With r2SCAN molecular dynamics, we obtain for the recoil ejection of Al from the surface of AlN(10-10), with one OH on each top Al and one H on each top N (kick along the outward normal to the Al atom, which has 4 Al-N bonds to the surface and lies 3.09 Å below the highest atom, 0.93 nm² cell at 0 K) (remark: not checked against measurements) an estimated residual outward kinetic energy of Al after escape, for a recoil energy of 24.74 eV of 0.09 eV.